| formula | case | method | remark | ε$_∞$,aa | bb component of the electronic dielectric tensor | cc component of the high-frequency dielectric tensor ε$_∞$ |
|---|---|---|---|---|---|---|
| rutile-phase TiO$_2$ containing 2 P in place of Ti and 2 N in place of O per 8 formula units | most stable ordering identified (C2), optimized at zero stress, undistorted rutile axes labeled so that a ≤ b | PBEsol | the same calculation in PBEsol on the r2SCAN+rVV10 structure missed its lab check; the rutile cell is partly reconstructed | 5.47 | 5.47 | 7.08 |
| rutile-structured TiO$_2$ with Ti-site co-substitution of 4 Ga and 4 Ta per 8-f.u. supercell | lowest-energy configuration found, zero stress, space group P$\bar{4}$21m, axes of the ideal rutile cell with a ≤ b | PBEsol | the same calculation in PBEsol on the r2SCAN+rVV10 structure missed its lab check | 5.11 | 5.11 | 5.46 |
| perovskite-phase SrSnO$_3$ | biaxially strained (110) film, ε = 0%, Pnma structure, pseudocubic axes a$_{pc}$ ≤ b$_{pc}$ | PBEsol on r2SCAN+rVV10 geometries | this method missed its lab check; functionals give different space groups | 4.43 | 4.44 | 4.44 |
| TiO$_2$:Mg (rutile, 1 Mg_Ti + 1 V_O in 8 f.u.) | film orientation: (110), biaxial strain: 0%, space group: Cm, configuration: lowest in energy found, axes: ideal rutile cell with a ≤ b | LDA | the same calculation in PBEsol on the r2SCAN+rVV10 structure missed its lab check; for one orientation of the dopants | 6.10 | 6.10 | 6.91 |
| anatase-phase TiO$_2$ with 1 Ti replaced by Mg and 2 O replaced by F in a cell of 16 formula units | lowest-energy configuration found, zero stress, space group C2, axes of the ideal anatase cell with a ≤ b | PBEsol on r2SCAN+rVV10 geometries | this method missed its lab check | 6.37 | 6.37 | 5.75 |
| perovskite BaTiO$_3$ supercell of 8 formula units with 1 Ti vacancy and 2 O vacancies | stress-free monoclinic Cm phase, most stable ordering found, pseudocubic frame with a ≤ b ≤ c | LDA | the same calculation in PBEsol on the r2SCAN+rVV10 structure missed its lab check | 5.64 | 5.64 | 5.48 |
| perovskite SrTiO3 with 1 Zr for Ti in 4 formula units | (001) film clamped to the lattice of SrVO3, space group P4, pseudocubic axes a ≤ b | PBEsol on r2SCAN+rVV10 geometries | this method missed its lab check; for one orientation of the dopants | 5.74 | 5.74 | 5.30 |
| perovskite-phase KNbO$_3$ | R3m, stress-free, axes a$_{pc}$ ≤ b$_{pc}$ ≤ c$_{pc}$ | PBEsol | the same calculation in PBEsol on the r2SCAN+rVV10 structure missed its lab check; one mode may be slightly unstable | 5.55 | 5.57 | 5.57 |